DFT results

r²SCAN run on Mg2ZrIn5 intermetallic (No. 139) finished: hyperbolic window width = 0.00 eV, mean imaginary dielectric constant ε₂ due to interband transitions at wavelengths of 800 to 2500 nm = 52
r²SCAN run on CaCu6In6 intermetallic (No. 71) finished: hyperbolic window width = 0.00 eV, mean imaginary dielectric constant ε₂ due to interband transitions at wavelengths of 800 to 2500 nm = 49